## AlFeBi2O6 (space group R3)
MACE-MPA-0 (machine-learned potential) results
remark: not the ground state
single-crystal elastic constant C44: 41.16 GPa
VRH Poisson's ratio: 0.300
aggregate compressional wave velocity VP: 4.592 km s⁻¹
isotropic aggregate VS: 2.456 km s⁻¹
Debye characteristic temperature from elastic data: 353.3 K

## PbBaO3 (space group Imma), +2.4% equibiaxial strain in (001)
PBEsol results
energy relative to the unstrained structure: 9.668 meV per atom
average in-plane stress (tensile positive): 3.908 GPa

## MoSSe (space group P3m1), -0.5% biaxial strain in the (0001) plane
PBE+D3(BJ) results
V/N: 18.3 Å^3/atom

## Al2PSb (space group R3m), at 8 GPa
r2SCAN results
computed band-gap energy: 0.46 eV

## ZnS (space group P63mc), on the lattice of ZnSe
PW91 results
computed Eg^dir: 1.402 eV
experiment: unstrained ZnS (cubic, F-43m): band gap = 3.68 eV (298 K)

## TaPbSe2 (space group P-6m2), at 1 GPa
r2SCAN results
density of electronic states g(E) within roughly 0.2 eV on either side of the Fermi level: 0.402 states/eV per atom
average band velocity magnitude at EF: 5.342 10⁵ m/s

## Pb2In (space group I4/mmm)
PBEsol results
remark: without LO-TO splitting
highest-frequency Γ mode without LO–TO splitting: 84 cm^-1

## Ga2SeTe2, sheet
PBE results
density of electronic states g(E) within roughly 0.2 eV on either side of the Fermi level: 0.401 states/eV per atom

## ScBiSeTe2, two-dimensional crystal, εxx = +4.8%, other strain components zero, x ∥ shortest lattice vector
PBE results
E_vac − E_CBM: 4.76 eV

## W3MoS2Se6 (space group Pm)
PBE+D3(BJ) results
V/N: 19.3 Å^3/atom

## WSb2 (space group C2/m), constrained to the NbSb2 lattice
PBEsol results
computed band-gap energy: 0.00 eV

## Mo2WSi6 (space group C222), -2.4% axial strain in the [001] direction
r2SCAN results
maximum first-shell bond length around silicon: 2.700 Å
mean ε_trans: 0.658 %